[r²SCAN] BeCd3Se4 in P-43m: mean high-frequency relative permittivity = 6.326, n_avg (long-wavelength limit, mean over directions) = 2.515, optical anisotropy Δn (n_e − n_o) = 0.000
[r²SCAN] Cs2K2AgAuSb2 in P-1 (remark: doubtful): mean high-frequency relative permittivity = 6.451, n_avg (long-wavelength limit, mean over directions) = 2.540
[r²SCAN] CsRbH2Te2 in Pm, on the lattice of CsRbH2Se2: mean high-frequency relative permittivity = 3.505, n_avg (long-wavelength limit, mean over directions) = 1.872
[r2SCAN+D3(BJ)-ATM] HfSnO4 in Cmmm: mean high-frequency relative permittivity = 4.170, n_avg (long-wavelength limit, mean over directions) = 2.042
[PBEsol] Pd2P4S11O in P2 (remark: doubtful): mean high-frequency relative permittivity = 8.055, n_avg (long-wavelength limit, mean over directions) = 2.838
[r2SCAN+D3(BJ)-ATM] Cs5CuAs2 in R-3m: mean high-frequency relative permittivity = 6.548, n_avg (long-wavelength limit, mean over directions) = 2.559
[r²SCAN] ordered Ba0.25Sr0.75BrI in I4mm: mean high-frequency relative permittivity = 3.740, n_avg (long-wavelength limit, mean over directions) = 1.934, optical anisotropy Δn (n_e − n_o) = 0.011
[r2SCAN+D3(BJ)-ATM] CuAg2C3N3S3 in Cm, +2.4% biaxial strain in the (001) plane: mean high-frequency relative permittivity = 3.633, n_avg (long-wavelength limit, mean over directions) = 1.906
[PBEsol] CdInAlSe3Te in P1, +3.6% uniaxial strain along [100] (remark: doubtful): mean high-frequency relative permittivity = 7.846, n_avg (long-wavelength limit, mean over directions) = 2.801
[PBEsol] ordered Rb0.5K0.5NbO3 in I4mm: mean high-frequency relative permittivity = 5.692, n_avg (long-wavelength limit, mean over directions) = 2.386
[PBEsol] CuAg2C3N3Se2S in Cm: mean high-frequency relative permittivity = 4.284, n_avg (long-wavelength limit, mean over directions) = 2.070
[HLE16] K2Ba2GaBO6 in Cm: mean high-frequency relative permittivity = 2.701, n_avg (long-wavelength limit, mean over directions) = 1.643
[r²SCAN] RbKAuAs in Ama2, at 3 GPa (remark: doubtful): mean high-frequency relative permittivity = 6.789, n_avg (long-wavelength limit, mean over directions) = 2.606
[PBEsol] Rb2HfIBr5 in I4mm, +2.25% shear strain between [110] and [001]: mean high-frequency relative permittivity = 3.669, n_avg (long-wavelength limit, mean over directions) = 1.915
[r2SCAN+D3(BJ)] K3NaH2O2Cl2 in Pm: mean high-frequency relative permittivity = 2.282, n_avg (long-wavelength limit, mean over directions) = 1.511
[r²SCAN] KBaSb in F-43m: mean high-frequency relative permittivity = 5.526, n_avg (long-wavelength limit, mean over directions) = 2.351, optical anisotropy Δn (n_e − n_o) = 0.000